Crystal  Space group  System  Method  Result
Fe2CoPd2Ni3  C2/m  +1.6% biaxial strain in the (010) plane, other dimensions held  PBEsol  net magnetization 1.28 Bohr magnetons per atom
Ca3ZnF8  Cmmm  -  PET-MAD-S 1.6 (machine-learned potential)  formation energy from the elements -3.80 eV per atom